First-principles data

When Sc2CoNiZn2 in Pmna, #53 is calculated with vdW-DF3-opt2 (remark: doubtful: it includes the strain energy of another functional's geometry), the total energy with respect to the Pmma-ordered phase is -0.771 meV atom⁻¹.